Relaxed structures from a DFT study of interstitial H near the interface of amorphous SiO2 on monolayer MoS2

They can include metastable forms and reference structures, such as a clean host or a free molecule. Learned potentials proposed many of the starting structures, and made any amorphous part.

A periodic cell (H9Mo16O86S32Si41, charge -1), relaxed in r2SCAN+rVV10:
184
Lattice="12.6898 0 0 0 10.9897 0 0 0 22.2049" pbc="T T T"
S 0.836 0.077 1.536
S 3.995 0.102 1.535
S 7.171 0.089 1.514
S 10.362 0.056 1.514
S 5.583 2.842 1.526
S 8.763 2.827 1.502
S 11.944 2.793 1.468
S 7.169 5.579 1.516
S 10.332 5.589 1.48
S 5.583 8.331 1.53
S 8.772 8.332 1.515
S 2.416 2.867 1.56
S 0.87 5.601 1.562
S 3.98 5.579 1.567
S 2.409 8.313 1.599
S 11.958 8.303 1.567
Mo 10.355 1.907 3.048
Mo 11.917 4.65 2.95
Mo 0.823 1.917 3.079
Mo 4.01 1.933 3.094
Mo 7.179 1.921 3.069
Mo 5.603 4.669 3.086
Mo 8.769 4.663 3.057
Mo 4.021 7.414 3.113
Mo 7.19 7.414 3.068
Mo 10.346 7.396 3.074
Mo 2.425 10.178 3.104
Mo 5.592 10.173 3.081
Mo 8.759 10.155 3.067
Mo 11.944 10.15 3.096
Mo 2.411 4.698 3.171
Mo 0.85 7.379 3.18
S 4.017 0.11 4.647
S 7.184 0.094 4.63
S 10.335 0.084 4.611
S 5.607 2.839 4.643
S 8.78 2.83 4.611
S 11.937 2.886 4.581
S 7.207 5.583 4.63
S 10.401 5.553 4.596
S 5.624 8.335 4.628
S 8.766 8.322 4.625
S 0.827 0.099 4.652
S 2.411 2.815 4.663
S 4.05 5.588 4.676
S 11.909 8.328 4.67
S 2.448 8.357 4.679
S 0.999 5.67 4.936
H 1.968 6.217 5.808
H 4.958 8.897 6.69
H 10.98 6.365 6.76
H 10.541 0.78 7.156
O 11.391 1.228 7.174
O 4.636 9.439 7.424
O 10.925 3.878 7.697
O 10.994 6.536 7.718
H 10.303 8.33 7.731
O 9.723 9.108 7.772
O 0.665 2.751 7.942
Si 11.734 2.525 8.05
O 7.229 9.828 8.041
Si 5.682 10.05 8.477
Si 10.802 5.202 8.632
O 5.306 0.619 8.709
Si 8.452 9.034 8.756
O 3.127 2.136 8.89
O 8.041 7.513 9.133
Si 1.572 2.332 9.227
O 9.325 5.221 9.304
Si 4.585 1.795 9.522
O 5.538 3.091 9.474
O 6.601 5.393 9.511
O 11.413 2.229 9.641
O 11.982 5.142 9.744
O 0.953 0.913 9.789
Si 8.036 6.068 9.818
O 5.562 9.304 9.909
O 8.768 9.762 10.168
Si 5.533 4.474 10.298
O 4.035 5.067 10.279
O 1.32 3.47 10.379
O 1.646 6.062 10.45
O 11.222 10.72 10.446
Si 12.16 1.048 10.462
Si 0.57 4.873 10.689
O 3.738 7.595 10.699
Si 3.138 6.159 11.048
O 9.124 1.19 11.15
O 4.424 1.492 11.109
Si 4.551 8.906 11.079
Si 9.723 10.66 11.07
O 3.465 10.082 11.33
O 8.098 6.041 11.443
O 5.866 4.333 11.889
O 12.449 1.454 12.012
O 10.549 5.964 12.01
Si 3.756 0.461 12.149
O 9.15 3.629 12.2
O 0.173 4.978 12.28
O 6.986 2.102 12.412
Si 8.611 2.109 12.382
Si 9.142 5.254 12.38
O 5.454 8.696 12.417
O 0.746 10.053 12.522
O 9.759 10.066 12.588
O 2.379 1.11 12.683
O 3.12 5.938 12.668
O 12.526 7.591 12.761
Si 0.846 0.646 12.895
Si 11.882 6.115 12.908
Si 6.064 3.258 13.069
O 4.784 0.053 13.343
Si 0.693 8.751 13.473
O 7.316 10.297 13.528
Si 5.793 9.788 13.57
O 9.064 1.312 13.741
O 4.662 2.744 13.71
O 2.211 8.202 13.709
Si 8.864 10.677 13.808
O 8.875 5.556 13.937
Si 2.781 6.717 14.045
O 6.886 3.857 14.342
O 0.455 0.856 14.441
O 11.416 5.971 14.459
O 1.608 5.989 14.924
O 4.147 6.819 14.927
O 0.053 9.258 14.89
O 5.556 9.085 14.996
Si 9.912 6.016 15.082
Si 4.063 2.816 15.22
O 2.819 3.814 15.221
O 9.35 10.071 15.206
O 9.333 7.455 15.537
Si 0.271 10.713 15.584
O 3.561 1.369 15.729
Si 6.771 3.639 15.944
Si 4.823 7.943 15.871
Si 1.814 4.793 16.006
O 5.195 3.392 16.238
O 9.931 4.977 16.318
Si 9.252 8.879 16.29
O 7.603 2.322 16.424
O 11.749 0.209 16.491
O 0.511 3.922 16.476
O 1.627 10.68 16.458
O 3.665 8.667 16.74
O 7.37 4.889 16.792
O 5.928 7.369 16.929
Si 2.672 0.814 16.96
O 7.866 9.104 17.125
O 10.538 8.903 17.247
O 2.463 5.397 17.367
Si 8.844 4.898 17.518
O 9.602 1.093 17.61
O 1.886 2.024 17.683
Si 11.162 0.81 17.864
Si 8.362 2.084 17.852
Si 0.611 3.024 17.853
O 3.645 0.067 18.006
Si 6.674 8.382 17.982
O 11.972 2.179 18.197
Si 3.856 9.454 18.15
O 8.954 3.517 18.349
O 9.143 6.158 18.451
O 5.448 9.317 18.546
O 12.681 8.49 18.713
Si 11.163 9.062 18.732
H 6.81 0.767 18.838
O 7.347 1.55 18.985
Si 2.118 5.216 18.963
O 11.271 10.668 19.027
O 0.977 4.045 19.053
O 2.723 8.877 19.137
O 7.4 7.802 19.301
O 1.554 6.585 19.563
Si 1.32 8.179 19.614
Si 8.88 7.205 19.663
O 10.106 8.285 19.695
H 3.801 3.958 19.769
O 3.446 4.848 19.803
O 8.866 6.495 21.093
O 0.926 8.727 21.067
H 8.062 6.16 21.505
H 1.531 8.604 21.815

A periodic cell (H9Mo16O86S32Si41, net moment 1 μB), relaxed in r2SCAN+rVV10:
184
Lattice="12.6898 0 0 0 10.9897 0 0 0 22.2049" pbc="T T T"
S 3.978 0.013 1.547
S 5.557 2.739 1.539
S 8.732 2.738 1.504
S 11.893 2.75 1.478
S 0.831 5.487 1.547
S 3.972 5.482 1.55
S 7.15 5.482 1.522
S 10.336 5.485 1.518
S 5.567 8.242 1.53
S 8.744 8.239 1.517
S 11.91 8.214 1.525
S 0.806 10.955 1.494
S 7.144 10.984 1.519
S 10.322 10.97 1.502
S 2.404 2.754 1.575
S 2.408 8.237 1.566
Mo 0.766 1.8 3.006
Mo 3.995 1.837 3.126
Mo 7.163 1.825 3.076
Mo 10.322 1.822 3.052
Mo 2.408 4.581 3.139
Mo 5.576 4.574 3.092
Mo 8.747 4.564 3.068
Mo 11.917 4.571 3.073
Mo 0.806 7.318 3.098
Mo 3.993 7.322 3.097
Mo 7.166 7.319 3.071
Mo 10.322 7.314 3.076
Mo 2.394 10.083 3.098
Mo 5.568 10.077 3.09
Mo 8.736 10.062 3.068
Mo 11.909 10.055 3.064
S 0.791 0.01 4.624
S 8.758 2.735 4.628
S 11.919 2.736 4.591
S 7.174 5.489 4.634
S 10.325 5.478 4.626
S 5.592 8.235 4.629
S 8.74 8.234 4.633
S 11.9 8.238 4.641
S 7.164 10.986 4.639
S 10.319 10.977 4.603
S 5.606 2.745 4.652
S 0.785 5.493 4.662
S 4.008 5.508 4.662
S 2.397 8.246 4.653
S 3.983 10.984 4.655
S 2.496 2.795 4.808
H 3.348 3.275 5.798
H 4.863 8.746 6.873
O 11.135 1.362 7.121
H 11.813 6.708 7.222
O 4.61 9.525 7.379
H 10.799 0.541 7.496
O 10.982 3.963 7.661
H 10.238 8.355 7.698
O 9.704 9.166 7.75
O 11.027 6.645 7.774
O 0.64 2.731 7.907
Si 11.696 2.562 8.039
O 7.199 9.864 8.009
Si 5.659 10.092 8.468
Si 10.836 5.262 8.629
O 5.279 0.656 8.69
Si 8.425 9.086 8.737
O 3.104 2.153 8.841
O 8.026 7.56 9.095
Si 1.551 2.335 9.204
O 9.34 5.303 9.229
O 5.512 3.134 9.433
Si 4.562 1.839 9.505
O 6.623 5.411 9.477
O 11.4 2.246 9.62
O 12.002 5.137 9.743
O 0.929 0.918 9.763
Si 8.044 6.114 9.786
O 5.546 9.315 9.879
O 8.738 9.815 10.143
O 4.057 5.131 10.248
Si 5.543 4.511 10.275
O 1.318 3.47 10.356
O 1.655 6.066 10.427
O 11.197 10.748 10.412
Si 12.145 1.068 10.457
Si 0.587 4.879 10.695
O 3.704 7.649 10.69
Si 3.142 6.195 11.036
O 9.12 1.232 11.132
O 4.395 1.556 11.09
Si 4.535 8.95 11.068
Si 9.701 10.698 11.056
O 3.465 10.143 11.297
O 8.123 6.08 11.405
O 5.876 4.365 11.861
O 12.436 1.477 11.998
O 10.568 5.978 11.985
Si 3.745 0.513 12.136
O 9.145 3.666 12.178
O 0.189 4.993 12.279
O 6.979 2.135 12.393
Si 8.604 2.147 12.37
Si 9.153 5.29 12.361
O 5.444 8.744 12.399
O 0.745 10.081 12.504
O 3.123 5.96 12.649
O 9.738 10.098 12.567
O 2.363 1.149 12.671
O 12.54 7.613 12.731
Si 0.835 0.672 12.888
Si 11.894 6.14 12.894
Si 6.066 3.297 13.055
O 4.778 0.102 13.32
Si 0.699 8.774 13.454
O 7.305 10.333 13.526
Si 5.779 9.832 13.561
O 9.06 1.346 13.724
O 4.661 2.791 13.695
O 2.219 8.229 13.683
Si 8.854 10.712 13.797
O 8.882 5.604 13.912
Si 2.784 6.742 14.027
O 6.898 3.895 14.32
O 0.433 0.879 14.429
O 11.42 6.013 14.442
O 1.61 6.019 14.908
O 4.153 6.841 14.901
O 0.058 9.276 14.872
O 5.525 9.128 14.982
Si 9.916 6.057 15.066
Si 4.071 2.86 15.213
O 2.813 3.84 15.213
O 9.352 10.106 15.191
O 9.333 7.491 15.528
Si 0.287 10.728 15.571
O 3.594 1.408 15.73
Si 6.777 3.683 15.926
Si 4.817 7.966 15.853
Si 1.815 4.827 15.995
O 5.2 3.456 16.216
O 9.945 5.013 16.297
Si 9.241 8.917 16.276
O 7.591 2.355 16.407
O 1.666 10.694 16.405
O 11.788 0.212 16.512
O 0.516 3.96 16.477
O 3.654 8.665 16.736
O 7.391 4.926 16.773
Si 2.688 0.836 16.942
O 5.934 7.394 16.898
O 7.853 9.142 17.107
O 10.515 8.939 17.251
O 2.47 5.445 17.351
Si 8.863 4.92 17.498
O 9.619 1.131 17.56
O 1.872 2.027 17.657
Si 8.37 2.106 17.82
Si 0.62 3.048 17.845
Si 11.169 0.844 17.856
O 3.643 0.074 17.995
Si 6.669 8.404 17.96
Si 3.847 9.461 18.137
O 11.975 2.213 18.199
O 8.97 3.537 18.325
O 9.169 6.165 18.455
O 5.435 9.314 18.546
H 6.68 0.923 18.737
O 12.66 8.53 18.708
Si 11.143 9.106 18.728
Si 2.12 5.254 18.935
O 7.383 1.538 18.962
O 0.994 4.071 19.046
O 11.248 10.709 19.035
O 2.713 8.884 19.132
O 7.407 7.81 19.271
O 1.503 6.599 19.566
Si 8.889 7.23 19.641
Si 1.299 8.201 19.591
O 3.506 4.852 19.664
O 10.102 8.318 19.706
H 3.523 4.788 20.622
O 8.855 6.543 21.097
O 0.92 8.751 21.059
H 8.096 6.004 21.339
H 1.598 8.716 21.745

A periodic cell (H9Mo16O86S32Si41, charge +1), relaxed in r2SCAN+rVV10:
184
Lattice="12.6898 0 0 0 10.9897 0 0 0 22.2049" pbc="T T T"
S 0.592 0.015 1.612
S 3.77 0.028 1.632
S 6.929 0.021 1.614
S 10.106 0.013 1.597
S 5.35 2.762 1.628
S 8.518 2.76 1.6
S 11.692 2.768 1.591
S 0.605 5.537 1.613
S 3.765 5.526 1.631
S 6.932 5.504 1.607
S 10.114 5.514 1.598
S 5.35 8.269 1.616
S 8.526 8.267 1.595
S 11.697 8.263 1.604
S 2.187 2.778 1.674
S 2.197 8.273 1.663
Mo 0.551 1.834 3.17
Mo 3.803 1.834 3.207
Mo 10.104 1.85 3.154
Mo 6.945 1.851 3.175
Mo 5.352 4.596 3.182
Mo 8.53 4.592 3.157
Mo 11.699 4.609 3.151
Mo 2.174 4.652 3.2
Mo 6.948 7.344 3.152
Mo 10.107 7.347 3.155
Mo 0.584 7.358 3.181
Mo 3.783 7.351 3.193
Mo 2.181 10.113 3.194
Mo 5.355 10.094 3.185
Mo 8.52 10.088 3.159
Mo 11.691 10.092 3.164
S 0.569 0.014 4.739
S 6.95 0.018 4.733
S 10.092 0.015 4.706
S 2.15 2.769 4.668
S 8.536 2.767 4.724
S 11.672 2.789 4.691
S 0.563 5.539 4.742
S 6.954 5.516 4.719
S 10.106 5.515 4.71
S 2.179 8.274 4.746
S 5.386 8.254 4.723
S 8.522 8.255 4.715
S 11.677 8.269 4.725
S 3.78 0.009 4.757
S 5.384 2.771 4.751
S 3.783 5.531 4.753
H 1.988 2.759 6.028
O 11.253 1.335 7.132
H 4.585 8.538 7.345
O 4.61 9.494 7.446
H 10.876 0.553 7.552
O 11.093 3.968 7.633
H 12.094 6.886 7.626
H 10.286 8.312 7.628
O 9.744 9.12 7.643
O 0.757 2.721 7.847
O 11.172 6.657 7.782
O 7.244 9.818 7.941
Si 11.8 2.568 8.024
Si 5.73 10.083 8.465
O 5.383 0.662 8.607
Si 10.94 5.263 8.617
Si 8.491 9.068 8.672
O 3.203 2.146 8.772
O 8.114 7.549 9.07
Si 1.66 2.329 9.176
O 9.428 5.293 9.166
Si 4.662 1.831 9.448
O 5.609 3.126 9.385
O 6.718 5.402 9.438
O 11.523 2.271 9.602
O 1.025 0.917 9.719
O 12.112 5.131 9.717
Si 8.138 6.1 9.757
O 5.671 9.349 9.898
O 8.836 9.844 10.039
Si 5.638 4.499 10.236
O 4.15 5.117 10.193
O 1.426 3.472 10.309
Si 12.246 1.069 10.432
O 1.759 6.068 10.382
O 11.286 10.761 10.354
O 3.83 7.638 10.601
Si 0.698 4.88 10.674
O 4.477 1.525 11.021
Si 3.253 6.196 10.985
Si 9.783 10.703 10.993
O 9.208 1.236 11.076
Si 4.629 8.939 11.055
O 3.543 10.119 11.269
O 8.232 6.058 11.37
O 5.965 4.356 11.819
O 12.537 1.477 11.967
O 10.675 5.951 11.956
Si 3.834 0.499 12.092
O 9.242 3.65 12.146
Si 8.692 2.134 12.328
O 0.302 4.99 12.253
Si 9.256 5.27 12.338
O 7.068 2.128 12.351
O 5.508 8.713 12.397
O 0.826 10.078 12.466
O 9.805 10.079 12.491
O 2.456 1.144 12.624
O 3.24 5.977 12.595
O 12.629 7.605 12.697
Si 0.931 0.665 12.86
Si 11.994 6.129 12.874
Si 6.158 3.291 13.018
O 4.876 0.099 13.268
Si 0.788 8.77 13.416
Si 5.857 9.821 13.541
O 7.389 10.301 13.494
O 4.751 2.784 13.649
O 2.313 8.231 13.631
O 9.149 1.319 13.672
Si 8.94 10.686 13.743
O 8.984 5.586 13.887
Si 2.879 6.746 13.978
O 6.989 3.895 14.279
O 0.532 0.873 14.399
O 11.517 6.002 14.419
O 1.693 6.011 14.831
O 0.154 9.269 14.837
O 4.234 6.842 14.87
Si 10.012 6.044 15.046
O 5.579 9.147 14.97
O 9.461 10.081 15.128
Si 4.159 2.857 15.168
O 2.899 3.836 15.157
O 9.422 7.476 15.504
Si 0.382 10.719 15.54
O 3.684 1.405 15.687
Si 4.889 7.965 15.831
Si 6.863 3.685 15.887
Si 1.894 4.824 15.927
O 5.285 3.461 16.17
Si 9.329 8.911 16.233
O 10.041 5.01 16.286
O 7.672 2.351 16.363
O 0.599 3.955 16.415
O 1.761 10.687 16.373
O 11.88 0.199 16.478
O 7.482 4.923 16.739
O 3.723 8.644 16.728
Si 2.779 0.837 16.901
O 6.018 7.397 16.864
O 7.935 9.15 17.05
O 10.593 8.936 17.222
O 2.54 5.464 17.278
O 9.706 1.125 17.506
Si 8.947 4.908 17.477
O 1.958 2.03 17.61
Si 11.255 0.844 17.811
Si 8.45 2.091 17.772
Si 0.703 3.049 17.786
Si 6.756 8.415 17.913
O 3.733 0.079 17.959
Si 3.931 9.467 18.111
O 12.059 2.214 18.15
O 9.042 3.519 18.297
O 9.249 6.134 18.464
O 5.522 9.32 18.511
H 6.746 0.913 18.658
O 0.053 8.537 18.684
Si 11.225 9.112 18.694
O 7.464 1.5 18.907
Si 2.203 5.261 18.859
O 1.076 4.08 18.985
O 11.328 10.716 19
O 2.797 8.912 19.128
O 7.501 7.827 19.223
O 1.602 6.604 19.512
O 3.598 4.848 19.572
Si 8.973 7.24 19.61
Si 1.386 8.204 19.554
O 10.191 8.321 19.682
H 3.59 4.658 20.511
O 1.003 8.718 21.044
O 8.904 6.591 21.093
H 8.2 5.954 21.242
H 1.721 8.762 21.683

A periodic cell (H9Mo16O86S32Si41, net moment 1 μB), relaxed in r2SCAN+rVV10:
184
Lattice="12.6898 0 0 0 10.9897 0 0 0 22.2049" pbc="T T T"
S 0.816 0.046 1.498
S 3.985 0.049 1.495
S 7.16 0.048 1.495
S 10.332 0.041 1.494
S 2.402 2.796 1.495
S 5.58 2.791 1.5
S 8.752 2.789 1.5
S 11.922 2.791 1.495
S 0.82 5.542 1.498
S 3.99 5.532 1.498
S 7.168 5.531 1.507
S 10.344 5.534 1.512
S 2.408 8.287 1.528
S 5.58 8.286 1.502
S 8.752 8.293 1.5
S 11.911 8.28 1.505
Mo 0.818 1.875 3.049
Mo 3.988 1.88 3.047
Mo 5.572 10.129 3.047
Mo 8.741 10.115 3.05
Mo 11.919 10.116 3.048
Mo 7.164 1.875 3.054
Mo 10.336 1.872 3.051
Mo 2.402 4.623 3.055
Mo 5.576 4.618 3.054
Mo 8.753 4.614 3.059
Mo 11.932 4.621 3.053
Mo 0.809 7.367 3.06
Mo 3.991 7.361 3.054
Mo 7.174 7.368 3.051
Mo 10.331 7.374 3.055
Mo 2.401 10.129 3.058
S 0.811 0.049 4.609
S 7.158 0.046 4.606
S 10.328 0.032 4.585
S 3.987 0.06 4.599
S 2.404 2.791 4.604
S 5.576 2.79 4.609
S 8.754 2.782 4.611
S 11.927 2.792 4.593
S 0.82 5.537 4.614
S 3.991 5.534 4.607
S 7.166 5.535 4.606
S 10.344 5.538 4.6
S 2.404 8.289 4.606
S 5.581 8.286 4.587
S 8.745 8.287 4.609
S 11.918 8.291 4.611
H 4.952 9.022 6.564
H 10.945 6.39 6.681
H 11.087 0.427 7.207
O 10.87 1.363 7.215
O 4.657 9.48 7.368
O 10.96 6.57 7.639
O 10.905 3.911 7.679
H 10.269 8.254 7.711
O 9.757 9.077 7.811
O 0.562 2.624 7.861
Si 11.614 2.511 8.04
O 7.256 9.875 8.03
Si 5.701 10.058 8.424
Si 10.8 5.251 8.574
O 5.317 0.657 8.687
H 6.086 3.158 8.654
O 3.063 2.131 8.825
Si 8.458 9.05 8.752
O 7.967 7.536 9.116
Si 1.482 2.325 9.162
O 9.326 5.269 9.267
O 5.481 3.117 9.415
Si 4.455 1.713 9.495
O 6.636 5.313 9.485
O 11.412 2.267 9.661
O 11.978 5.224 9.682
O 0.928 0.92 9.802
Si 8.05 6.098 9.8
O 5.541 9.33 9.856
O 8.758 9.757 10.176
O 1.294 3.519 10.257
O 4.037 5.109 10.286
Si 5.529 4.581 10.38
O 1.648 6.096 10.403
O 11.204 10.748 10.444
Si 12.137 1.076 10.489
Si 0.553 4.92 10.626
O 3.734 7.636 10.698
O 9.097 1.203 11.135
O 4.381 1.588 11.088
Si 3.107 6.215 11.054
Si 4.55 8.957 11.052
Si 9.706 10.673 11.07
O 3.487 10.165 11.27
O 8.069 6.049 11.42
O 5.859 4.315 11.914
O 12.44 1.484 12.029
O 10.529 5.982 11.967
Si 3.743 0.512 12.153
O 9.119 3.65 12.17
O 0.159 5.007 12.213
O 6.971 2.11 12.393
Si 8.604 2.124 12.375
Si 9.131 5.274 12.367
O 5.46 8.754 12.377
O 0.754 10.078 12.514
O 9.754 10.093 12.589
O 2.366 1.15 12.673
O 3.094 5.956 12.655
O 12.515 7.616 12.723
Si 0.836 0.667 12.909
Si 11.867 6.139 12.865
Si 6.073 3.239 13.122
O 4.795 0.099 13.309
Si 0.678 8.768 13.461
O 7.315 10.333 13.522
Si 5.795 9.823 13.558
O 9.061 1.34 13.734
O 4.656 2.757 13.731
O 2.195 8.21 13.69
Si 8.866 10.702 13.816
O 8.864 5.584 13.916
Si 2.766 6.731 14.051
O 6.917 3.832 14.366
O 11.408 5.982 14.411
O 0.455 0.869 14.45
O 1.606 5.998 14.932
O 4.152 6.835 14.892
O 0.037 9.273 14.874
O 5.531 9.109 14.965
Si 9.913 6.04 15.062
O 2.824 3.835 15.241
O 9.349 10.098 15.209
Si 4.062 2.833 15.258
O 9.347 7.484 15.508
Si 0.277 10.717 15.593
O 3.575 1.379 15.749
Si 4.824 7.953 15.853
Si 6.786 3.638 15.984
Si 1.815 4.811 16.033
O 5.205 3.42 16.246
O 9.946 4.995 16.287
Si 9.252 8.896 16.289
O 1.649 10.668 16.433
O 11.767 0.217 16.508
O 7.594 2.313 16.467
O 0.52 3.935 16.499
O 3.664 8.661 16.724
O 7.4 4.895 16.8
O 5.942 7.373 16.886
Si 2.677 0.806 16.974
O 7.86 9.109 17.11
O 10.532 8.918 17.248
O 2.465 5.433 17.384
Si 8.884 4.905 17.511
O 9.614 1.089 17.617
O 1.87 2.005 17.679
Si 11.174 0.816 17.883
Si 8.388 2.09 17.884
Si 0.619 3.027 17.875
O 3.641 0.043 18.013
Si 6.677 8.37 17.968
Si 3.852 9.43 18.148
O 11.973 2.19 18.216
O 9.012 3.525 18.334
O 9.193 6.166 18.437
O 5.441 9.282 18.543
O 12.675 8.478 18.689
Si 11.164 9.066 18.733
H 6.768 0.881 18.909
Si 2.124 5.232 18.978
O 11.287 10.668 19.038
O 7.405 1.584 19.052
O 0.994 4.05 19.068
O 2.72 8.831 19.122
O 7.411 7.774 19.274
O 1.506 6.571 19.612
Si 1.301 8.174 19.609
O 3.513 4.819 19.684
Si 8.897 7.201 19.654
O 10.108 8.294 19.7
H 3.568 4.8 20.644
O 0.904 8.776 21.041
O 8.877 6.487 21.084
H 8.076 6.105 21.459
H 1.525 8.702 21.78

A periodic cell (H9Mo16O86S32Si41, net moment 1 μB), relaxed in r2SCAN+rVV10:
184
Lattice="12.6898 0 0 0 10.9897 0 0 0 22.2049" pbc="T T T"
S 0.803 -0.001 1.546
S 5.563 2.714 1.498
S 8.741 2.729 1.513
S 11.915 2.743 1.526
S 7.166 5.49 1.499
S 10.337 5.49 1.521
S 8.733 8.239 1.531
S 11.904 8.232 1.545
S 3.966 10.986 1.544
S 7.139 10.967 1.524
S 10.322 10.972 1.524
S 2.387 2.765 1.559
S 0.82 5.494 1.557
S 3.963 5.493 1.594
S 2.404 8.232 1.593
S 5.542 8.226 1.56
Mo 5.603 4.542 3.023
Mo 0.802 1.831 3.1
Mo 3.976 1.834 3.094
Mo 7.151 1.815 3.07
Mo 10.322 1.819 3.077
Mo 8.745 4.566 3.065
Mo 11.902 4.576 3.085
Mo 0.791 7.324 3.116
Mo 7.153 7.313 3.085
Mo 10.315 7.316 3.088
Mo 2.384 10.086 3.114
Mo 5.557 10.073 3.099
Mo 8.729 10.061 3.083
Mo 11.902 10.067 3.095
Mo 2.377 4.581 3.151
Mo 3.967 7.32 3.155
S 7.151 0 4.644
S 5.575 2.749 4.628
S 8.736 2.736 4.627
S 11.896 2.75 4.629
S 7.151 5.469 4.62
S 10.305 5.481 4.635
S 8.729 8.23 4.644
S 10.303 10.978 4.629
S 0.786 0.005 4.663
S 3.977 0.017 4.655
S 2.389 2.723 4.67
S 0.76 5.491 4.673
S 5.593 8.238 4.651
S 11.886 8.239 4.661
S 2.368 8.265 4.678
S 3.876 5.541 4.835
H 3.007 6.045 5.798
H 4.938 8.834 6.774
O 11.138 1.339 7.145
H 11.776 6.675 7.204
O 4.615 9.506 7.386
H 10.773 0.53 7.52
O 10.966 3.945 7.681
H 10.235 8.347 7.718
O 11.012 6.627 7.789
O 9.701 9.158 7.772
O 0.626 2.722 7.932
O 7.196 9.857 8.025
Si 11.685 2.547 8.061
Si 5.653 10.081 8.479
Si 10.822 5.245 8.646
O 5.276 0.643 8.718
Si 8.419 9.075 8.754
O 3.094 2.135 8.875
O 8.02 7.548 9.109
Si 1.54 2.322 9.225
O 9.326 5.287 9.249
O 5.501 3.126 9.449
Si 4.555 1.827 9.525
O 6.608 5.405 9.492
O 11.382 2.233 9.642
O 0.914 0.906 9.784
O 11.985 5.123 9.763
Si 8.031 6.103 9.8
O 5.532 9.296 9.886
O 8.728 9.8 10.163
Si 5.529 4.502 10.287
O 4.043 5.124 10.26
O 1.304 3.457 10.378
O 1.638 6.053 10.447
O 11.186 10.735 10.434
Si 12.131 1.057 10.477
Si 0.571 4.865 10.714
O 3.681 7.642 10.704
O 4.399 1.547 11.113
Si 3.127 6.186 11.05
Si 4.522 8.939 11.075
Si 9.69 10.684 11.075
O 9.106 1.218 11.152
O 3.458 10.136 11.306
O 8.109 6.067 11.419
O 5.859 4.355 11.876
O 12.423 1.465 12.019
O 10.554 5.97 12.004
Si 3.739 0.503 12.15
O 9.134 3.653 12.195
O 0.174 4.981 12.299
O 6.969 2.127 12.415
Si 8.593 2.135 12.387
Si 9.139 5.278 12.374
O 5.431 8.731 12.407
O 0.733 10.07 12.522
O 9.73 10.085 12.587
O 2.355 1.14 12.679
O 3.116 5.953 12.665
O 12.526 7.601 12.757
Si 0.829 0.662 12.902
Si 11.879 6.127 12.915
Si 6.049 3.287 13.067
O 4.763 0.083 13.34
Si 0.687 8.765 13.472
O 7.293 10.323 13.533
Si 5.769 9.816 13.57
O 9.049 1.334 13.743
O 4.646 2.775 13.708
O 2.208 8.222 13.701
Si 8.841 10.7 13.813
O 8.862 5.59 13.926
Si 2.771 6.734 14.041
O 6.869 3.892 14.338
O 0.438 0.87 14.446
O 11.401 5.995 14.462
O 1.588 6.008 14.908
O 4.132 6.832 14.929
O 0.048 9.27 14.891
O 5.527 9.106 14.991
Si 9.895 6.04 15.08
Si 4.048 2.84 15.22
O 2.804 3.837 15.222
O 9.332 10.091 15.208
O 9.313 7.475 15.544
Si 0.262 10.724 15.588
O 3.551 1.392 15.729
Si 6.756 3.666 15.941
Si 4.805 7.961 15.87
Si 1.791 4.816 15.995
O 5.181 3.416 16.239
O 9.912 4.995 16.311
Si 9.232 8.9 16.292
O 7.591 2.347 16.413
O 11.739 0.214 16.497
O 0.494 3.94 16.47
O 1.618 10.698 16.461
O 3.648 8.68 16.745
O 7.354 4.911 16.798
O 5.914 7.389 16.925
Si 2.662 0.835 16.96
O 7.849 9.127 17.132
O 10.516 8.919 17.255
O 2.435 5.435 17.354
Si 8.831 4.913 17.515
O 9.59 1.112 17.603
O 1.877 2.046 17.683
Si 8.348 2.101 17.839
Si 0.599 3.044 17.847
Si 11.149 0.829 17.862
O 3.633 0.084 18.008
Si 6.657 8.399 17.982
O 11.962 2.196 18.197
Si 3.841 9.472 18.15
O 8.939 3.532 18.348
O 9.139 6.163 18.463
O 5.431 9.327 18.557
O 12.658 8.507 18.729
Si 11.142 9.086 18.735
H 6.766 0.803 18.791
Si 2.1 5.245 18.948
O 7.328 1.561 18.969
O 0.962 4.073 19.045
O 11.252 10.691 19.033
O 2.707 8.895 19.143
O 7.387 7.808 19.298
H 3.934 4.095 19.521
O 1.534 6.6 19.585
Si 1.304 8.197 19.611
Si 8.872 7.224 19.657
O 10.09 8.309 19.709
O 3.439 4.876 19.776
O 8.854 6.534 21.108
O 0.925 8.744 21.079
H 8.073 6.056 21.401
H 1.591 8.668 21.774
